Computed values

At the r²SCAN+rVV10 level, the (10-10) MgInCl3 surface (P6_3/mmc) shows an ionization potential (IP) of 6.81 eV.
According to r²SCAN, the (10-1) ordered Sr0.5Ca0.5O2 surface (C2) has an ionization potential (IP) of 4.72 eV.